Computed values

HgSnSeTe (P63mc); vdW-DF; hole conductivity effective mass (directional harmonic mean) 0.326 m_e
C10H4Cl5NO2S (No. 2), -2% [001] uniaxial strain; r²SCAN+D3(BJ) (remark: without LO-TO splitting); highest-frequency Γ mode without LO–TO splitting 3206 cm^-1